crystal & case & theory & remark & result \\
\hline
Hf-doped 2H-MoTe$_2$ (P63/mmc) with 4.17% of Mo sites substituted (5.4×10²⁰ cm⁻³) & bulk layered crystal, periodic neutral dopants, undoped r2SCAN+rVV10 lattice, site symmetry mm2, no SOC & TASK on r2SCAN+rVV10 geometries & not checked against measurements; another form is close in energy, and other methods may prefer it & shift on doping of the fourth-lowest level into which the conduction band edge splits (majority spin) 0.066 eV; spectral weight of the fourth-lowest level into which the conduction band edge splits (majority spin) 7 % \\
heavily carbon-doped InAlP$_2$ (P-4m2) with 12.5% indium-site substitution (1.4×10²¹ cm⁻³) & ordered alloy, neutral dopant supercell, cell not relaxed after doping (undoped r2SCAN lattice), m site, no spin-orbit & LAK on r2SCAN geometries & not checked against measurements; another form is close in energy, and other methods may prefer it & shift on doping of the fourth-lowest level into which the conduction band edge splits (minority spin) 0.741 eV; spectral weight of the fourth-lowest level into which the conduction band edge splits (minority spin) 11 %; shift on doping of the fifth-lowest level into which the conduction band edge splits (minority spin) 1.043 eV; spectral weight of the fifth-lowest level into which the conduction band edge splits (minority spin) 7 % \\
2H-MoSe$_2$ (space group P63/mmc) doped with 2.0×10²¹ cm⁻³ iodine occupying 6.25% of the selenium sites & layered bulk, neutral dopants in a periodic supercell, undoped r2SCAN+rVV10 lattice parameters, without SOC & LAK on r2SCAN+rVV10 geometries & not checked against measurements; its carriers are neither clearly free nor bound; the conduction band edge is ill-defined & shift on doping of the fourth-lowest level into which the conduction band edge splits (majority spin) 0.178 eV; spectral weight of the fourth-lowest level into which the conduction band edge splits (majority spin) 10 % \\